Calculations on splitting of chemisorbed C2H5 into adsorbed C2H4 and a hydrogen adatom on Si-terminated C54-type TiSi2(111) with RPBE//rev-vdW-DF2 yield an E_TS − E_IS, with the adsorbed reactant as initial state of 1.46 eV.

Calculations on the reaction chd* → cyclo[CH2CHCHCHCHCH]* + H* on Mo(110) precovered with 10.7 H per nm² (1.12 nm² cell, chd: 1,3-cyclohexadiene) with optB88-vdW//rev-vdW-DF2 (remark: the same calculation in rev-vdW-DF2 missed its lab check on clean surfaces' barriers) yield an E_TS − E_IS, with the adsorbed reactant as initial state of 0.24 eV and a transition-state energy relative to that on the clean surface, both referenced to the gas phase of 0.30 eV.

Calculations on the dissociation of cyclo[CH2CH2CH2CHCHCH]* into chd* and H* on the Ru(0001) surface (chd: 1,3-cyclohexadiene) with optB88-vdW//rev-vdW-DF2 (remark: the same calculation in rev-vdW-DF2 missed its lab check) yield an E_TS − E_IS, with the adsorbed reactant as initial state of 0.56 eV.

Calculations on H loss from adsorbed Mo(NH)(CO) to give MoN(CO)* and H* on β-Mo2N(001) with Mo/N termination with r2SCAN+rVV10//rev-vdW-DF2 (remark: the same calculation in rev-vdW-DF2 missed its lab check) yield an E_TS − E_IS, with the adsorbed reactant as initial state of 1.37 eV.